Calculated properties

Crystal, Case, Theory, Remark, Result
a-Ta₂O₅ slab with 4.7 surface OH per nm², "reaction O-[C5H13O2Si]* + MoO2Cl2 → O-MoOCl2(O[C5H13O2Si])* at a full inhibitor layer of trimethoxy(propyl)silane (bound by Si(nPr)(OMe)3 + H* → SiC5H13O2* + CH4O; 1.6 per nm²), lateral cell area: 1.27 nm²", rev-vdW-DF2//r²SCAN+rVV10, not checked against measurements; one patch of a glass that a learned potential made; the slab has a lower form, transition-state energy relative to the separated reactants 0.56 eV; energy barrier with respect to the adsorbed state 1.37 eV; ΔE_rxn (separated reactants → adsorbed products) -0.61 eV
encounter complex for gas-phase conversion of RhCl(PF₃)₂ and Si₂H₆ into RhH(PF₃)₂ and SiH₃SiH₂Cl by ligand exchange, calculated as a singlet, ωB97M-V//ωB97X-D3(BJ), not checked against measurements, enthalpy relative to the separated reactants at 298 K -95.4 kJ/mol